| Compound | Space group | System | Method | Remark | Result |
|---|---|---|---|---|---|
| quartz (silicon dioxide) | P3_221 | C interstitial (C_i), charge 0, C1 symmetry, local vibrational mode: the highest of 2, mainly a stretch of O-C | r2SCAN | its lab check passed, but had no case like this | ν_harm 1652 cm^-1; harmonic frequency with ¹³C substituted for ¹²C at the defect C atom 1616 cm^-1; harmonic vibrational frequency with ¹⁸O substituted for ¹⁶O at an O site 1.23 Å from the defect C atom 1612 cm^-1 |
| c-silicon | - | C interstitial neighboring an O interstitial (C_i–O_i), charge 0, Cs symmetry, local vibrational mode: the 3rd highest of 5 | r2SCAN | - | ν_harm 744 cm^-1; ω_harm (64-site cell, 1 k-point) 749 cm^-1; ¹⁸O-labelled mode wavenumber in the harmonic approximation (label replacing the ¹⁶O of the defect) 709 cm^-1 |